Computed values

compound; symmetry; functional; result
Cs2H17; P3; DD-r2SCANH with spin-orbit coupling; calculated Eg 5.8 eV
La2MnAlO6; Pmc2_1; PBEsol+DMFT at 600 K; proportion of states on the magnetic ions at that gap's poorer edge 0.0 %
WNi6Al; P4/mmm; r2SCAN; E_f -0.2 eV/atom
KWOF5; I4mm; DD-r2SCANH with spin-orbit coupling; DD-r2SCANH minimum direct gap minus fundamental gap 0.00 eV
SiTe2; C222; r2SCAN+rVV10; energy per unit area required to peel a layer from the bulk 14.1 meV Å⁻²
LiAlTe2; Pna21; HSE06; "calculated minimum direct band gap 3.31 eV; calculated Eg (with SOC) 2.89 eV; crystal density 3.99 g/cm^3; E_hull (compound itself excluded from the hull) -53 meV atom⁻¹"
K3YF6; P21/c; PBE; volume 20 A^3/atom
BaLaTl2; Fm-3m; r2SCAN+rVV10; compression modulus 40 GPa